Computed values

Nd:HfO2 in the antipolar Pbca phase, 6.25 cation% Nd, with compensating V_O on 1.56% of O sites (polar-phase (111) in-plane lattice, ε_∥ = 0%, this phase in its lowest-energy epitaxial orientation, single quasirandom Hf30Nd2O63 supercell) was studied in r2SCAN+rVV10, where its Q_Bader(Nd), mean equals 2.20 e, its Q_Bader(Hf), mean equals 2.73 e and its Q_Bader(O), mean equals -1.37 e.